CoNiSi2 (space group Pmn21, #31); GGA-PBEsol; ΔH_f: -0.62 eV per atom
Ta2TiC3 (space group Immm, #71); GGA-PBEsol; ΔH_f: -0.82 eV per atom
K2SnTe3 (space group Cmce, #64); GGA-PBE; ΔH_f: -0.69 eV per atom
1T-niobium(IV) selenide, nanosheet, 1 ML; LDA (remark: doubtful: it includes the strain energy of another functional's geometry); ΔH_f: -0.79 eV per atom